Computed values

Au₄ZnAl (space group C2/c, No. 15) by r²SCAN -> mean net atomic charge of Au from Bader analysis -0.66 e, mean net atomic charge of Zn from Bader analysis 0.64 e, mean net atomic charge of Al from Bader analysis 1.99 e
UB12H12 (space group P31c) by r²SCAN -> mean net atomic charge of U from Bader analysis 1.72 e, mean net atomic charge of B from Bader analysis 0.49 e, mean net atomic charge of H from Bader analysis -0.63 e
Ba₂MnV₂O₈(OH) (space group P2₁/m, No. 11) by r2SCAN+U -> mean net atomic charge of Ba from Bader analysis 1.66 e, mean net atomic charge of Mn from Bader analysis 1.89 e, mean net atomic charge of V from Bader analysis 2.26 e, mean net atomic charge of O from Bader analysis -1.15 e, mean net atomic charge of H from Bader analysis 0.64 e
C₂₄H₃₂N₁₀O₁₀Zn (space group P1̄, No. 2) by r2SCAN+rVV10 -> mean net atomic charge of Zn from Bader analysis 1.36 e, mean net atomic charge of C from Bader analysis 0.56 e, mean net atomic charge of O from Bader analysis -1.27 e, mean net atomic charge of N from Bader analysis -1.33 e, mean net atomic charge of H from Bader analysis 0.35 e